Simulation summary

SnGeOF$_{2}$ [C2/m, monoclinic] (temp. 300 K) was studied in r²SCAN+rVV10, where its lattice thermal conductivity equals 1.4 W/(m K), its isotopically pure lattice thermal conductivity equals 1.4 W/(m K), its lattice thermal conductivity in 100 nm grains equals 1.1 W/(m K), its lattice thermal diffusivity equals 0.65 mm²/s, its isochoric heat capacity equals 2.12 MJ/(m³ K) and its heat capacity weighted anharmonic linewidth percent of frequency equals 5.8.
Within r²SCAN+rVV10, magnesium zinc telluride (MgZn$_{2}$Te$_{3}$) [Cc, monoclinic] (temp. 300 K) is found to have a lattice thermal conductivity of 12 W/(m K), an isotopically pure lattice thermal conductivity of 12 W/(m K), a lattice thermal conductivity in 100 nm grains of 3.9 W/(m K), a lattice thermal diffusivity of 8.8 mm²/s, an isochoric heat capacity of 1.33 MJ/(m³ K) and a heat capacity weighted anharmonic linewidth percent of frequency of 1.0.
Ge$_{2}$S$_{3}$ [Pnma, orthorhombic] (temp. 300 K) was studied in r²SCAN+rVV10, where its lattice thermal conductivity (a) equals 1.1 W/(m K), its lattice thermal conductivity (b) equals 7.8 W/(m K) and its lattice thermal conductivity (c) equals 0.86 W/(m K).
sulvanite (Cu$_{3}$VS$_{4}$) (temp. 600 K) was studied in DFT-r2SCAN, where its lattice thermal conductivity equals 3.8 W/(m K), its isotopically pure lattice thermal conductivity equals 3.8 W/(m K), its lattice thermal conductivity in 100 nm grains equals 2.1 W/(m K), its lattice thermal diffusivity equals 1.8 mm²/s, its isochoric heat capacity equals 2.06 MJ/(m³ K) and its heat capacity weighted anharmonic linewidth percent of frequency equals 4.1.
Sr2CuO3 [Immm] (at 600 K) was studied in DFT-r2SCAN, where its lattice thermal conductivity (a) equals 3.6 W/(m K), its lattice thermal conductivity (b) equals 4.9 W/(m K) and its lattice thermal conductivity (c) equals 4.3 W/(m K).
Sr$_{2}$SnO(PO$_{4}$)$_{2}$ [C2/c, monoclinic] (temp. 300 K) was studied in DFT-r2SCAN, where its lattice thermal conductivity equals 1.8 W/(m K), its isotopically pure lattice thermal conductivity equals 1.8 W/(m K), its lattice thermal conductivity in 100 nm grains equals 1.6 W/(m K), its lattice thermal diffusivity equals 0.78 mm²/s, its isochoric heat capacity equals 2.26 MJ/(m³ K) and its heat capacity weighted anharmonic linewidth percent of frequency equals 3.0.
Within DFT-r2SCAN, strontium magnesium chromium nitride (SrMg$_{2}$CrN$_{4}$) [Pmn2$_{1}$, orthorhombic] (temp. 600 K) is found to have a lattice thermal conductivity of 3.5 W/(m K), an isotopically pure lattice thermal conductivity of 3.5 W/(m K), a lattice thermal conductivity in 100 nm grains of 2.7 W/(m K), a lattice thermal diffusivity of 1.3 mm²/s, an isochoric heat capacity of 2.76 MJ/(m³ K) and a heat capacity weighted anharmonic linewidth percent of frequency of 3.4.
thortveitite-type Er$_{2}$Si$_{2}$O$_{7}$ (temp. 600 K) was studied in DFT-r2SCAN, where its lattice thermal conductivity equals 4.0 W/(m K), its isotopically pure lattice thermal conductivity equals 4.0 W/(m K), its lattice thermal conductivity in 100 nm grains equals 3.0 W/(m K), its lattice thermal diffusivity equals 1.4 mm²/s, its isochoric heat capacity equals 2.88 MJ/(m³ K) and its heat capacity weighted anharmonic linewidth percent of frequency equals 3.9.
CaCrF4 [I4/mcm] (at 600 K) was studied in r²SCAN+U, where its lattice thermal conductivity (a) equals 2.4 W/(m K), its lattice thermal conductivity (b) equals 2.4 W/(m K) and its lattice thermal conductivity (c) equals 2.8 W/(m K).
Within r²SCAN+rVV10, silver niobium telluride (Ag$_{3}$NbTe$_{4}$) [P-43m, cubic] (temp. 600 K) is found to have a lattice thermal conductivity of 1.1 W/(m K), an isotopically pure lattice thermal conductivity of 1.1 W/(m K), a lattice thermal conductivity in 100 nm grains of 0.72 W/(m K), a lattice thermal diffusivity of 0.88 mm²/s, an isochoric heat capacity of 1.29 MJ/(m³ K) and a heat capacity weighted anharmonic linewidth percent of frequency of 6.0.
BeSiAsP [I2$_{1}$2$_{1}$2$_{1}$, orthorhombic] (temp. 600 K) was studied in DFT-r2SCAN, where its lattice thermal conductivity (a) equals 42 W/(m K), its lattice thermal conductivity (b) equals 44 W/(m K) and its lattice thermal conductivity (c) equals 38 W/(m K).
gadolinium tungsten oxide (Gd$_{2}$W$_{2}$O$_{9}$) [P2$_{1}$/c, monoclinic] (temp. 300 K) was studied in DFT-r2SCAN, where its lattice thermal conductivity equals 2.6 W/(m K), its isotopically pure lattice thermal conductivity equals 2.7 W/(m K), its lattice thermal conductivity in 100 nm grains equals 2.1 W/(m K), its lattice thermal diffusivity equals 1.1 mm²/s, its isochoric heat capacity equals 2.52 MJ/(m³ K) and its heat capacity weighted anharmonic linewidth percent of frequency equals 2.5.
rubidium cobalt selenide (Rb$_{2}$CoSe$_{2}$) [Ibam, orthorhombic] (temp. 300 K) was studied in r²SCAN+rVV10, where its lattice thermal conductivity (a) equals 0.94 W/(m K), its lattice thermal conductivity (b) equals 0.79 W/(m K) and its lattice thermal conductivity (c) equals 1.7 W/(m K).
rubidium tin oxide (Rb$_{4}$SnO$_{4}$) [P-1, triclinic] (temp. 300 K) was studied in DFT-r2SCAN, where its lattice thermal conductivity equals 0.81 W/(m K), its isotopically pure lattice thermal conductivity equals 0.81 W/(m K), its lattice thermal conductivity in 100 nm grains equals 0.73 W/(m K), its lattice thermal diffusivity equals 0.50 mm²/s, its isochoric heat capacity equals 1.63 MJ/(m³ K) and its heat capacity weighted anharmonic linewidth percent of frequency equals 6.8.
gray Se (temp. 600 K) was studied in r²SCAN+rVV10, where its lattice thermal conductivity equals 1.1 W/(m K), its isotopically pure lattice thermal conductivity equals 1.1 W/(m K), its lattice thermal conductivity in 100 nm grains equals 0.98 W/(m K), its lattice thermal diffusivity equals 0.73 mm²/s, its isochoric heat capacity equals 1.53 MJ/(m³ K) and its heat capacity weighted anharmonic linewidth percent of frequency equals 6.0.
LiSbO$_{3}$ [Pnna, orthorhombic] (temp. 300 K) was studied in DFT-r2SCAN, where its lattice thermal conductivity (a) equals 5.0 W/(m K), its lattice thermal conductivity (b) equals 4.3 W/(m K) and its lattice thermal conductivity (c) equals 6.1 W/(m K).